{"compound": "FeCrBr4", "space_group": "Pc", "system": "element: Cr", "method": "r2SCAN+U+V", "mean U by linear response in r2SCAN [eV]": 5.19, "mean V to the ligands by linear response in r2SCAN [eV]": 0.18}
{"compound": "MnCu2Te2", "space_group": "No. 12", "system": "element: Mn", "method": "r2SCAN+U+V", "mean U by linear response in r2SCAN [eV]": 4.23, "mean V to the ligands by linear response in r2SCAN [eV]": 0.01}
{"compound": "CrAgSe2", "space_group": "No. 160", "system": "element: Cr", "method": "r2SCAN+U+V", "mean U by linear response in r2SCAN [eV]": 5.93, "mean V to the ligands by linear response in r2SCAN [eV]": 0.45}
{"compound": "β-FeLiPO4", "system": "element: Fe", "method": "r2SCAN+U+V", "mean U by linear response in r2SCAN [eV]": 6.77, "mean V to the ligands by linear response in r2SCAN [eV]": 0.99}
{"compound": "V3Fe2Li3O8", "space_group": "No. 12", "method": "r2SCAN+U+V", "mean U by linear response in r2SCAN [eV]": 6.15, "mean V to the ligands by linear response in r2SCAN [eV]": 0.69}
{"compound": "PdFeF5", "space_group": "No. 2", "system": "element: Pd", "method": "r2SCAN+U+V", "mean U by linear response in r2SCAN [eV]": 5.03, "mean V to the ligands by linear response in r2SCAN [eV]": 1.29}
{"compound": "TcRb2F6", "space_group": "No. 164", "system": "element: Tc", "method": "r2SCAN+U+V", "mean U by linear response in r2SCAN [eV]": 2.95, "mean V to the ligands by linear response in r2SCAN [eV]": 1.79}